According to PBEsol+D3, zinc metasilicate [R32, rhombohedral] (remark: doubtful) has a hole eff. mass (directional harmonic avg.) of 1.283 m0.
At the PBEsol level, KMg2F5 [Immm, orthorhombic] (on the lattice of KCd2F5) (remark: doubtful) shows a hole eff. mass (directional harmonic avg.) of 3.451 m0.
According to PBEsol, CuZnHgBSe4 [I-4, tetragonal] (+0.5% uniaxial strain along [100]) (remark: doubtful: the gap is so narrow that the bands may be inverted) has a hole eff. mass (directional harmonic avg.) of 0.181 m0.
According to HSE06+D3, C5FeO5 [C2/c, monoclinic] (+1.2% biaxial strain in the (100) plane) (remark: doubtful) has a hole eff. mass (directional harmonic avg.) of 6.859 m0.
According to r2SCAN+D3(BJ), C14H14Cl2HgN2O [P-1, triclinic] (at 3 GPa) (remark: doubtful: the cell isn't fully relaxed) has a hole eff. mass (directional harmonic avg.) of 4.497 m0.
At the PBEsol level, Rb2CsNbO4 [I-42m, tetragonal] (remark: doubtful) shows a hole eff. mass (directional harmonic avg.) of 2.877 m0.
At the r²SCAN level, LuScTa2O8 [P2, monoclinic] (-0.75% biaxial strain in the (100) plane) (remark: doubtful) shows a hole eff. mass (directional harmonic avg.) of 2.268 m0.
According to mBJ, ScGe3O6H3 [R3m] (remark: doubtful) has a hole eff. mass (directional harmonic avg.) of 4.572 m0.